N12 predicts that the titanium vanadium palladium silicide TiVPd2Si4 in P4/mmm, No. 123 (remark: without LO-TO splitting) has a highest-frequency Γ mode without LO–TO splitting of 346 cm⁻¹.
PET-MAD-S 1.6 (machine-learned potential) gives Cu2PbS2Se in Imm2 (remark: without LO-TO splitting) a highest-frequency Γ mode without LO–TO splitting of 295 cm⁻¹.